{"compound": "SnPtSSe3", "space_group": "Pm", "system": "sheet, 1 layer", "method": "PBE+D3(BJ)", "CBM effective mass [m₀]": 0.48}
{"compound": "monoclinic Ta2O5", "space_group": "Cm, No. 8", "system": "neutral Ta self-interstitial, 42-atom cell", "method": "r2SCAN meta-GGA", "maximum displacement of a host atom from its unrelaxed position [angstrom]": 1.052}
{"compound": "monoclinic W3MoS4Se4", "space_group": "Pm, No. 6", "system": "neutral Se on the W site (site 1 of 3), 24-atom cell", "method": "r2SCANh", "calculated HOMO-LUMO energy gap ΔE_HL [eV]": 0.490}
{"compound": "TaTi7Si8", "space_group": "Pmmm", "system": "Nb substituting for Ti (site 5 of 5), 1 in 14", "method": "DFT (PBEsol)", "ΔE_sub [eV]": 0.40}
{"compound": "rhombohedral Si7C", "space_group": "R3, No. 146", "method": "DFT (PBEsol)", "remark": "doubtful: it includes the strain energy of another functional's geometry", "E_f [eV per atom]": 0.23}
{"compound": "Na2LiSn", "space_group": "P63/mmc", "method": "DFT-LDA", "remark": "doubtful: it includes the strain energy of another functional's geometry", "E_f [eV per atom]": -0.19}
{"compound": "rock-salt PbTe", "space_group": "Fm-3m", "system": "(001) surface, 12.9 Å film", "method": "LAK", "remark": "doubtful: it includes the strain energy of another functional's geometry", "surface energy per unit area [J/m^2]": 0.15}
{"compound": "spherocobaltite (CoCO3)", "method": "DFT (PBE)", "remark": "not the ground state", "largest on-site spin moment [Bohr magnetons]": 2.624}
{"compound": "C15 ZrV2", "space_group": "Fd-3m, No. 227", "system": "neutral vanadium monovacancy, 24-atom cell", "method": "LAK", "electronic density of states near the Fermi level (within about 0.4 eV) [states/eV per atom]": 1.642}
{"compound": "rhombohedral BiSbSe2Te", "space_group": "R3m, No. 160", "system": "two-dimensional structure, 3 layers", "method": "PBE+D3(BJ)", "cleavage energy [J/m^2]": 0.43}
{"compound": "rhombohedral graphite (C)", "space_group": "R-3m", "method": "HSE06 hybrid DFT", "remark": "doubtful: the gap is so narrow that the bands may be crossed or inverted", "calculated energy gap [eV]": 0.06, "measured": "C (phase not stated): band gap 5.5 eV (indirect)"}
{"compound": "monoclinic WMoSeTe3", "space_group": "Pm, No. 6", "system": "two-dimensional structure, 3 layers", "method": "DFT-LDA", "calculated smallest direct gap [eV]": 0.675}